crystal; space group; method; volume [Å³ per atom]
RbCaVI2Cl4; C2; r2SCAN; 34
InGa2N2As; Imm2, #44; r2SCAN; 16
Fe4Pt5Ni; P4/mmm; PBEsol; 13
CuAg5ZnO8; Immm, #71; GAM; 16
HfTi3N; Amm2; r2SCAN+rVV10+SOC; 15
Cd2SnSe2S2; P1; PBEsol; 26
V10Mo; C2/m, #12; MACE-MPA-0 (machine-learned potential); 14
AgTeF6; Fm-3m, #225; PBEsol; 20
ThSe2Cl2; C2/m, #12; PET-MAD-S 1.6+D3(BJ) (machine-learned potential); 30
Li2BaAs2; I4/mmm, #139; r2SCAN; 22
CaAgCu2Ni2; Imm2, #44; r2SCAN; 14
Y4RhNi; C2/c, #15; PBEsol; 24